Simulation summary

Mn<sub>3</sub>Si<sub>2</sub>Te<sub>6</sub> (space group P-31c), under 1.5 GPa pressure / DFT (PBEsol) (remark: not the ground state) / volume change -5.548 %
ZnHg<sub>2</sub>Cd<sub>3</sub>S<sub>6</sub> (space group P3m1) / DFT (PBEsol) / V/N 24.0 A^3/atom
PbPdF<sub>6</sub> (space group R-3m) / DFT (PBEsol) / unit-cell parameter a 7.275 angstrom / c 6.940 angstrom / calculated density 6.697 g/cm^3 / ⟨d<sub>NN</sub>⟩ 2.015 angstrom
In3GaBi4 (space group R-3m) / DFT (r2SCAN) / calculated density 8.792 g/cm^3 / ⟨d<sub>NN</sub>⟩ 3.061 angstrom / unit-cell parameter a 4.392 angstrom / c 42.40 angstrom / average nearest-neighbor distance at the 6-coordinate Bi site 3.092 angstrom